DFT results

monoclinic ordered Ge<sub>0.5</sub>Si<sub>2.5</sub>N<sub>4</sub> in Pm, #6, under biaxial strain of +2% in the (001) plane
functional: DFT (PBEsol)
volume: 11.0 Å³/atom